Computed values

compound  symmetry  method  effective mass of electrons [m₀]
Rb2AgPdCl5  I4mm  DFT-r2SCAN  1.35
CuAlAsI  R3m  DFT-r2SCAN  0.17
ZnGa2O4  I-42d  DFT-r2SCAN  0.27
TaSr₂SbO₆  P2₁/c, no. 14  DFT-r2SCAN  0.58
FeLiSe₂  I4̄2d, no. 122  r2SCAN+rVV10  2.22
Au3TeI  P21/m  r2SCAN+rVV10  0.08
LuInGa2O6  P-1  DFT-r2SCAN  0.31
YCd2SbO6  R3  DFT-r2SCAN  0.31